Simulation summary

At the HISS level, B in an interstitial position (Bᵢ) in c-Si (spin-polarized, total moment 1 μB at charge state 0 and 0 μB at charge state -1) (remark: one charge is never the lowest (negative U)) shows a ΔQ (0/-1) of 2.19 amu^½ Å and a maximum ionic displacement between the 0 and -1 charge states of 0.26 Å.
At the r2SCAN level, V_O + F near the interface of a-Al₂O₃ on bixbyite In₂O₃(001) (site in bixbyite In₂O₃, depth 7.3 Å, origin at interface 1) (remark: one site in one model; not checked against measurements) shows a binding energy of F relative to a free F atom (positive if bound), charge state +1 before and after binding of 6.05 eV, a binding energy with respect to free atomic fluorine (positive if bound) for EF at the valence band edge of bixbyite-type In₂O₃ of 4.16 eV, an energy gain on capture of a neutral F atom from vacuum (Fermi level at the gap centre of In₂O₃ in the bixbyite structure, positive if exothermic) of 4.99 eV and an energy released on binding a free F atom with the Fermi level at the bottom of the conduction band of bixbyite In₂O₃ of 5.82 eV.
At the scalar-relativistic r2SCAN level, an isolated neutral Ni–Te atom pair (lowest electronic state found, unrestricted calculation) shows an expectation value of the S² operator with the atoms 2.2 Å apart of 2.02.
At the r2SCAN+rVV10 level, Si₂H₆ on bare θ-phase TaN(0001) terminating in Ta (non-dissociative adsorption, θ = 1.12 nm⁻²) (remark: this method missed its lab check; partly dissociated, with a bond stretched by over 18%; the surface is metastable, as it has a lower form; at best metastable, as a reacted form is lower in r2SCAN+rVV10) shows an E_ads (negative for stable adsorption) of -5.91 eV.
At the HSE06 on r2SCAN geometries level, an O atom (bonded to 1 In and 2 Ga; 2.66 Å from the defect) at interstitial H (charge +1; as a hydroxyl; nearest metals In at 2.3 Å, Ga at 2.6 Å, In at 2.6 Å, In at 2.7 Å and Ga at 2.9 Å) in amorphous 2:2:1 indium-gallium-zinc oxide (remark: such values missed their lab check; a learned potential made the glass) shows a ¹⁷O quadrupolar coupling constant C_Q of 5.23 MHz.
At the HSE06 ΔSCF on r2SCAN+rVV10 geometries level, a Sn atom (bonded to 4 N, and to O of the surface) of intact adsorbed Sn(NMe2)4 on OH-terminated amorphous InGaZnO₄ (6.9 OH nm⁻²) (coverage 0.86 × 10¹⁴ cm⁻²) (remark: not checked against measurements; one small patch, and a learned potential made the glass; the surface is metastable, as it has a lower form; at best metastable, as a reacted form is lower) shows a core-level Sn 3d5/2 binding-energy shift (relative to Sn bonded to 4 N in gaseous Sn(NMe2)4) of 0.42 eV.
According to LAK on r2SCAN geometries, an O atom (bonded to 2 In, 1 Ga and 1 Zn at 1.94 to 2.23 Å) in amorphous 1:1:2 indium-gallium-zinc oxide (quenched, defect-free, sample ID 2) (remark: such values missed their lab check; a learned potential made the glass) has a ¹⁷O quadrupolar coupling constant C_Q of 2.81 MHz.
According to rev-vdW-DF2//r2SCAN+rVV10, 4H-SiC(0001), with one H on each top Si atom, after adsorbing 1.0 HCl per nm² (cell area 0.98 nm²) (remark: a rebuilt layer, which a real surface needn't reach; on the hexagonally stacked one of this polytype's two terraces; r2SCAN+rVV10 missed its lab check on level shifts) has a vacuum level shift relative to the unmodified surface, referenced to the electrostatic potential deep in the slab of 0.07 eV.
According to ωB97M-V//ωB97X-D3(BJ), the gas-phase dissociative ionization e⁻ + MoO2(NH2) → MoO2 + NH2⁺ + 2 e⁻ (remark: not checked against measurements) has a thermochemical threshold Eth(0 K) of 15.30 eV.
At the rev-vdW-DF2 on r2SCAN+rVV10 geometries level, Pd (single atom) / free-standing pristine 1L 1T-PtSe₂ (remark: the same calculation in r2SCAN+rVV10 missed its lab check; may not be converged) shows an energy at the penetration transition state, referenced to the free atom of -0.30 eV.
According to PBE0-D3(BJ)//ωB97X-D3(BJ), the gas-phase ion-pair formation e⁻ + PdH(acac) → Pd(acac)⁺ + H⁻ + e⁻ (acac: acetylacetonato) (remark: not checked against measurements) has a thermochemical threshold Eth(0 K) of 9.03 eV.
At the r2SCAN level, a free-standing (111) slab, 0.94 nm thick, of Al₃Sc (Pm3̄m) (4 monolayers) (remark: this method missed its lab check on elements' work functions) shows an electron work function of 4.36 eV.
At the optB88-vdW//r2SCAN+rVV10 level, the reaction C3H7Cl2Si* + H2O → C3H8Cl2OSi + H* at a full inhibitor layer of trichloro(propyl)silane (bound by Si(nPr)Cl3 + H* → SiC3H7Cl2* + HCl; 2.5 per nm²) on amorphous HfO₂ surface with an OH density of 6.7 nm⁻² (supercell area of 1.19 nm²) (remark: r2SCAN+rVV10 missed its lab check on layers' densities and losses; one patch of a glass that a learned potential made; other bonds change too) shows an E(adsorbed products) − E(separated reactants) of 0.51 eV, a net reaction energy with reactants and products at infinite separation of 1.08 eV and a gaseous product desorption energy of 0.57 eV.
According to ωB97M-V/SMD//B3LYP-D4, the first TS on the Ge–Sn cleavage pathway for water attack on the GeSn model cluster GeH₂(OH)-SnH₃ in aqueous solution (3 further explicit waters, in pure water, direct path with no adduct; at this point: Ge-O forms and Ge-Sn breaks) has a bond order (Wiberg) of the Ge–Sn linkage to the departing fragment of 0.05, an intrinsic atomic orbital (IAO) charge on the Ge center of 1.19 e, an IAO charge on the leaving Sn of -0.22 e and a Wiberg bond order (WBO) of the forming germanium–oxygen bond of 0.62.
According to r2SCAN, one impact of a neutral 25 eV He atom on clean W(100) surface (incident along the normal, on a line that passes 0.81 Å from W at the top and 1.67 Å from W 1.5 Å below the top, slab at 0 K) (remark: not checked against measurements; one trajectory, not a mean; too near zero to tell its sign) has a permanent energy change of the relaxed substrate and any sputtered or scattered species at rest, referenced to the unbombarded substrate and free projectile of 0.00 eV.
According to PBE0-D3(BJ)//ωB97X-D3(BJ), the gas-phase ion-pair dissociation e⁻ + SiCl₂(NH₂)₂ → SiCl(NH₂)₂⁺ + Cl⁻ + e⁻ (remark: not checked against measurements) has a thermochemical threshold Eth(0 K) of 7.57 eV.
According to r2SCAN+rVV10, a P4mm BaTiO₃(001) ferroelectric capacitor with RuO₂-terminated SrRuO₃(001) top and bottom electrodes in short circuit (ferroelectric thickness 17 cation layers, BaO terminal planes, -1% strain along both in-plane axes, cubic perovskite SrRuO₃ contacts strained to match the film, abrupt interfaces, one domain, first layer next to the electrode that P points away from) (remark: not checked against measurements) has a polar cation–anion off-centring along the film normal in cation layer 1 of 0.06 Å, a polar cation–anion off-centring along the film normal in cation layer 2 of 0.11 Å, a polar cation–anion off-centring along the film normal in cation layer 3 of 0.10 Å, a polar cation–anion off-centring along the film normal in cation layer 4 of 0.11 Å, a polar cation–anion off-centring along the film normal in cation layer 5 of 0.09 Å and a polar cation–anion off-centring along the film normal in cation layer 6 of 0.12 Å.
At the HSE06-D3(BJ)//r2SCAN+rVV10 level, the reaction H* + H* → H2(g) (recombinative desorption) at two bonded surface atoms (Al-H and N-H) on otherwise unpassivated GaN(101̄0) surface (surface supercell of 1.32 nm²) (remark: r2SCAN+rVV10 missed its lab check on barriers) shows a forward reaction barrier, Ea,fwd of 1.99 eV and a reverse barrier height with respect to the products in their adsorbed state of 0.44 eV.
At the r2SCAN + transition-state theory with r2SCAN vibrations level, the Ni adatom on Al-terminated D513 Ni2Al3(10-10) (bulk-truncated surface, most stable termination) (remark: this method missed its lab check on pure metals' adatoms; a lower form of the defect may exist; uses lower magnetic states in which it wasn't relaxed) shows a log10 of the defect diffusivity perpendicular to [010] in cm²/s at 300 °C of -13.4, a base-10 logarithm of the surface mass-transport coefficient δD in cm³ s⁻¹ across [010] at 100 °C, stoichiometric material of -41.9, a base-10 logarithm of the surface mass-transport coefficient δD in cm³ s⁻¹ across [010] at 300 °C, stoichiometric material of -30.6 and a base-10 logarithm of the surface mass-transport coefficient δD in cm³ s⁻¹ across [010] at 400 °C, stoichiometric material of -27.4.
According to r2SCAN, an O vacancy near the interface of amorphous Al2O3 on amorphous InGa3Zn2O8 (1.3 Å into the amorphous Al2O3 from interface 2, total charge +1, reaction: H in the O vacancy → the vacancy + H on a nearby anion) (remark: one path at one site in one model; only H's modes are counted; not checked against measurements) has a ZPE correction to the forward barrier (H) of -0.087 eV, a change in forward barrier height due to zero-point energy, deuterated of -0.062 eV, a zero-point energy correction to the reverse barrier for hydrogen of -0.158 eV, a zero-point energy correction to the reverse barrier for deuterium of -0.112 eV, a ZPE correction to the reaction energy (H) of 0.071 eV and a ΔZPE of reaction for D of 0.050 eV.
According to HSE06 on r2SCAN geometries, an O atom (bonded to 3 Ga; 3.00 Å from the defect) at interstitial H (charge -1; as a hydroxyl; nearest metals Ga at 2.4 Å, Ga at 2.6 Å, Ga at 2.6 Å, Ga at 2.8 Å and Zn at 2.8 Å) in amorphous ternary oxide containing gallium and zinc in a mole ratio of 5 to 1 (remark: such values missed their lab check; a learned potential made the glass; it may ionize in a larger cell; metals trap two of the electrons, and in HSE06 such forms are almost never as stable as charge +1; includes a lasting rearrangement of the glass) has a ¹⁷O quadrupolar coupling constant C_Q of 5.05 MHz.
At the scalar-relativistic r2SCAN level, an isolated pair of neutral N and Fe atoms (lowest electronic state found, the interaction energy over the bare nuclei's repulsion) (remark: not checked against measurements) shows a screening function χ at an internuclear separation of 0.4 Å of 0.114, a screening function χ at an internuclear separation of 0.45 Å of 0.0923, a screening function χ at an internuclear separation of 0.5 Å of 0.0736, a screening function χ at an internuclear separation of 0.6 Å of 0.0447, a screening function χ at an internuclear separation of 0.7 Å of 0.0269 and a screening function χ at an internuclear separation of 0.8 Å of 0.0162.
According to r2SCAN, barium-doped HfO₂ in the polar Pca2_1 phase, Ba on 3.12% of cation sites with compensating V_O on 1.56% of O sites ((001) layer under equibiaxial strain of -2%, one Hf₃₁BaO₆₃ special quasi-random cell, domain-wall-free switching through Pbcm with oxygen displaced across the cation layers) (remark: not checked against measurements) has a ΔEsw (switching barrier) of 147.4 meV per formula unit, an end-point energy difference of the switching path (final minus initial) at fixed dopant arrangement of -0.1 meV per formula unit and a ferroelectric polarization Ps along c, half of the total reversal 2P_s of 64.3 μC/cm2.
According to a collision-limit estimate on r2SCAN-D4//PBE0-D3(BJ), the gas-phase reaction GaBr3(NMe3) → GaBr3 + NMe3 (remark: not checked against measurements) has an upper-bound log10 k(p→∞) at 200 °C, with k in s⁻¹ of 2.8, an upper-bound log10 k(p→∞) at 300 °C, with k in s⁻¹ of 5.6 and an upper-bound log10 k(p→∞) at 400 °C, with k in s⁻¹ of 7.6.